{"compound": "InGaZnO₄ (amorphous, quench rate = 3 K/ps)", "system": "O atom (bonded to 2 In and 2 Ga at 1.85 to 2.52 Å), defect-free quenched configuration #4", "method": "HSE06 on r2SCAN geometries", "remark": "such values missed their lab check; a learned potential made the glass; the sign means little, as η is near 1", "quadrupole coupling C_Q of ¹⁷O [MHz]": 2.24}
{"compound": "amorphous In-Ga-Zn oxide (In:Ga:Zn = 2:3:1)", "system": "O atom (bonded to 1 In, 2 Ga and 1 Zn at 1.85 to 2.30 Å), defect-free, quenched sample 2", "method": "LAK on r2SCAN geometries", "remark": "such values missed their lab check; a learned potential made the glass", "quadrupole coupling C_Q of ¹⁷O [MHz]": -2.35}
{"compound": "amorphous mixed oxide of indium, gallium and zinc in the atomic proportions 1:2:1", "system": "O atom (bonded to 3 Ga and 1 Zn; 3.22 Å from the defect) at interstitial H (charge -1; as a hydroxyl; nearest metals Ga at 2.5 Å, Ga at 2.6 Å, Ga at 2.6 Å, Ga at 2.6 Å and In at 2.6 Å)", "method": "r²SCAN", "remark": "such values missed their lab check; a learned potential made the glass; metals trap two of the electrons, and in HSE06 such forms are almost never as stable as charge +1", "quadrupole coupling C_Q of ¹⁷O [MHz]": 2.61, "field-gradient asymmetry η": 0.33}
{"compound": "amorphous mixed oxide of indium, gallium and zinc in the atomic proportions 4:2:3", "system": "O atom (bonded to 2 In and 1 Ga; 3.28 Å from the defect) at interstitial H (charge -1; as a hydroxyl; nearest metals Ga at 2.3 Å, Zn at 2.5 Å, Zn at 2.5 Å, Zn at 2.5 Å and Ga at 2.6 Å)", "method": "r²SCAN", "remark": "such values missed their lab check; a learned potential made the glass; it may ionize in a larger cell; metals trap two of the electrons, and in HSE06 such forms are almost never as stable as charge +1", "quadrupole coupling C_Q of ¹⁷O [MHz]": 3.78, "field-gradient asymmetry η": 0.85}
{"compound": "amorphous mixed oxide of indium, gallium and zinc in the atomic proportions 2:1:1", "system": "O atom (bonded to 2 In, 1 Ga and 1 Zn at 1.93 to 2.16 Å), defect-free quenched configuration #5", "method": "LAK on r2SCAN geometries", "remark": "such values missed their lab check; a learned potential made the glass", "quadrupole coupling C_Q of ¹⁷O [MHz]": 1.59}
{"compound": "Ga₂O₃ in the amorphous phase", "system": "O atom (bonded to 3 Ga; 3.30 Å from the defect) at interstitial H (charge -1; as H on metal; nearest metals Ga at 1.5 Å, Ga at 2.9 Å, Ga at 2.9 Å, Ga at 3.0 Å and Ga at 3.0 Å)", "method": "LAK on r2SCAN geometries", "remark": "such values missed their lab check; a learned potential made the glass; usually not the lowest form at this charge; includes a lasting rearrangement of the glass", "quadrupole coupling C_Q of ¹⁷O [MHz]": 4.75}